We ran PBE0-D3(BJ)//ωB97X-D3(BJ) on the reactant complex of the gas-phase ligand exchange Rh(CH2CHCH2)(CO)2 + In(CH3)3 → Rh(CH3)(CO)2 + In(CH2CHCH2)(CH3)2 (singlet) (remark: not checked against measurements) and found that its H_rel (298 K, separated reactants as zero) is -46.1 kJ mol⁻¹. We ran PBE0-D3(BJ)//ωB97X-D3(BJ) on the reactant complex of the gas-phase abstraction Cu(iPr-amd) + NH2 → Cu(CH3CH(CH3)NC(CH2)NCH(CH3)CH3) + NH3 (doublet; iPr-amd: N,N'-diisopropylacetamidinate) (remark: not checked against measurements) and found that its H_rel (298 K, separated reactants as zero) is -243.7 kJ mol⁻¹. When the reactant complex of the gas-phase abstraction WOF4 + SiCl3 → WOF3 + SiCl3F (doublet) is calculated with ωB97M-V//ωB97X-D3(BJ) (remark: not checked against measurements; strong spin-orbit coupling is left out), the H_rel (298 K, separated reactants as zero) is -24.4 kJ mol⁻¹. When the product complex of the gas-phase reaction Hf(CH3)2Cp2 + Si(NH2)4 → Hf(CH3)2(NH2)Cp + Si(NH2)3(cyclo[CHCHCHCHCH]) (singlet; second reactant: a molecular model of an amino group; surface modeled: silicon nitride) is calculated with PW6B95-D3(BJ)//ωB97X-D3(BJ) (remark: not checked against measurements), the H_rel (298 K, separated reactants as zero) is 102.3 kJ mol⁻¹. When the gas-phase AlHCl2···BH3 adduct formed prior to ligand exchange to AlH2Cl and BH2Cl (singlet state) is calculated with PBE0-D3(BJ)//ωB97X-D3(BJ) (remark: not checked against measurements), the H_rel (298 K, separated reactants as zero) is -166.1 kJ mol⁻¹. We ran PBE0-D3(BJ)//ωB97X-D3(BJ) on the product complex of the gas-phase ligand exchange Ir(acac)3 + AlH3 → IrH(acac)2 + AlH2(acac) (singlet; acac: acetylacetonate) (remark: not checked against measurements) and found that its H_rel (298 K, separated reactants as zero) is -281.9 kJ mol⁻¹. We ran PW6B95-D3(BJ)//ωB97X-D3(BJ) on the product-complex minimum on the gas-phase potential energy surface for the protolysis Rh(NH2)F5 + NH3 → Rh(NH2)2F4 + HF (2S+1 = 2) (remark: not checked against measurements; spin-contaminated) and found that its H_rel (298 K, separated reactants as zero) is -181.5 kJ mol⁻¹. When the reactant complex of the gas-phase oxidative addition Ir(hfac)(CO) + H2O → IrH(hfac)(OH)(CO) (singlet; hfac: hexafluoroacetylacetonate) is calculated with ωB97M-V//ωB97X-D3(BJ) (remark: not checked against measurements), the H_rel (298 K, separated reactants as zero) is -138.4 kJ mol⁻¹.